DFT results

AuAl (space group P4/nmm), (100) surface plane, film thickness 10.6 Å / r2SCAN / DOS within ~0.2 eV of EF 0.297 states/eV per atom